ωB97M-V//r2SCAN+rVV10 with a CCSD(T) cluster correction predicts that the etch step (*O)2Si(OH)2 + HF(g) → (*O)SiF(OH)2 + *OH (HF breaking the Si-O back bond, with a neighbouring group of the surface as the proton's relay) on amorphous SiO2 with 4.1 OH per nm² (at a site where one Si atom starts bonded to O at 1.60, O at 1.63, O at 1.64, O at 1.64 Å, 1.45 nm² cell) (remark: not checked against measurements; one patch of a glass that a learned potential made; one site of one small amorphous model; the surface is metastable, as it has a lower form) has a binding energy of the reactant on the surface before reaction (negative if bound) of -0.61 eV and a reaction energy from the separated reactants to the product of -0.52 eV.

transition-state theory on r2SCAN+rVV10 predicts that the reaction Co(C5H5)(CO)* → Co(C5H5)* + CO* (further dissociation; following CoCp(CO)2 → Co(C5H5)(CO)* + CO*; the grafted Co is bonded to three Ru of the surface) on adsorbate-free Ru(0001) (1.01 nm² simulation cell) (remark: not checked against measurements; a structure isn't fully relaxed) has a decadic logarithm of the kinetic constant for passing over the barrier, k in s⁻¹, at 100 °C of 7.5, a decadic logarithm of the kinetic constant for passing over the barrier, k in s⁻¹, at 200 °C of 8.7, a decadic logarithm of the kinetic constant for passing over the barrier, k in s⁻¹, at 300 °C of 9.5 and a decadic logarithm of the kinetic constant for passing over the barrier, k in s⁻¹, at 400 °C of 10.0.

CCSD(T)//PBE0-D3(BJ) predicts that the gas-phase reaction BMe2(CH2Ph) → BMe2 + CH2Ph (remark: not checked against measurements) has a bond-breaking enthalpy at 298 K of 378.5 kJ mol⁻¹.

ωB97X-D3(BJ) predicts that the transition state of the gas-phase protolysis MoCp(CO)2(NO) + HCOOH → Mo(HCOO)(CO)2(NO) + CpH (reaction path with 2S+1 = 1) has an imaginary frequency magnitude of 1361 cm-1 and a Hirshfeld charge of the first reactant fragment of 0.14 e.

HSE06 ΔSCF on r2SCAN+rVV10 geometries gives a surface Zn atom (bonded to 3 O, and to N of the adsorbate; 1.6 Å below the adsorbate-free surface's top heavy atom) beside reacted ZrCp(NMe2)3 (split into C9H17N2Zr (on O and Zn) and C2H6N (on Ga)) on bare a-InGaZnO<sub>4</sub> (surface coverage 0.86 nm⁻²) (remark: its lab check passed, but had no case like this; one small patch, and a learned potential made the glass; its calibration, in a metal, may not carry over; other products may be lower) a binding energy E<sub>b</sub> of the zinc 2p3/2 level with respect to the vacuum level of the surface without adsorbates (calibrated to one measured line) of 1027.22 eV.

PBE0-D3(BJ)//ωB97X-D3(BJ) gives the gas-phase dissociation InMe2(dmae) → InMe2 + dmae (dmae: 2-dimethylaminoethoxo) (remark: not checked against measurements) a BDE(0 K) of 3.76 eV.

ωB97M-V//ωB97X-D3(BJ) predicts that the gas-phase dissociative electron attachment e⁻ + Ni(CO)(PF3) → Ni(CO) + PF3⁻ (remark: not checked against measurements) has a minimum energy thermochemically required for the reaction at 0 K of 1.89 eV.

r2SCAN+rVV10 gives the reaction Cl* + H* → HCl(g) (recombinative desorption) at neighbouring atoms of two dimers in one row (Ge-Cl and Ge-H) on Ge (001) (2x1, otherwise H-covered, dimer partner of first atom: 1 C) (2.56 nm² simulation cell) a change in the reaction energy on including ZPE, with the products fully separated of -0.07 eV.

HSE06-D3(BJ)//r2SCAN+rVV10 predicts that the etch step (*Si)2(*SiH)Si(CH3) + HF(g) → (*Si)2SiF(CH3) + *SiH2 (HF breaking the Si-Si dimer bond) on Si(100)(2×1) with two H atoms per dimer (one on each Si) (lateral cell size: 1.18 nm²) (remark: r2SCAN+rVV10 missed its lab check on barriers) has an E<sub>a</sub> (from the adsorbed state) of 1.73 eV, a transition state energy E<sub>TS</sub> referenced to the free reactants of 1.56 eV and an E<sub>a</sub> (reverse) of 2.58 eV.

rev-vdW-DF2 predicts that HCHO adsorbed on Al/Ir-terminated IrAl(110) has an adsorption zero-point energy difference, adsorbed minus free state of 0.1 eV, a total net Bader charge summed over the adsorbate atoms of -0.86 e, an adsorption-induced work function shift Δφ for a surface area of 1.02 nm² per adsorbate of -0.16 eV and a harmonic ν<sub>max</sub> of the adsorbate of 2990 cm-1.

LDA predicts that rutile TiO2 with 1 Y for Ti and 1 Ta for Ti in 8 formula units (lowest arrangement found, stress-free, space group Cm, the ideal rutile cell's axes a ≤ b) (remark: the same calculation in PBEsol on the r2SCAN+rVV10 structure missed its lab check) has an a-axis high-frequency permittivity ε<sub>∞</sub> of 6.35, an ion-clamped dielectric constant along b of 6.35 and an ε^∞_cc of 7.36.

r2SCAN gives an O atom (bonded to 1 In and 2 Ga; 3.06 Å from the defect) at an O vacancy (charge +2; the missing O was bonded to 2 Ga and 1 Zn; nearest metals Zn at 1.6 Å, Ga at 2.4 Å, Ga at 2.7 Å, Zn at 3.5 Å and Ga at 3.5 Å) in amorphous In-Ga-Zn oxide (In:Ga:Zn = 2:3:1) (remark: not checked against measurements; a learned potential made the glass; without the cell's charged background, about 0.2 eV higher per unit of positive charge; with the core hole its sign may differ) an initial-state O 1s core-level binding energy shift relative to the O average in the defect-free film of 0.04 eV and an initial-state O 1s core-level shift (CLS) from the same atom's binding energy in the pristine structure of 0.54 eV.